r2SCAN+rVV10 gives an F atom (in F4W; bonded to W) of the adsorbed product of the step WF5* → WF4* + F* (earlier: WF6 dissociates at its bond to F) on clean (111) surface of aluminum (adsorbate coverage of 0.91 per nm²) (remark: not fully relaxed in its magnetic state; may be in another magnetic state; the product may have lower forms) a r(F-W) of 1.87 Å and a height above the topmost non-hydrogen atom of the adsorbate-free surface of 3.1 Å.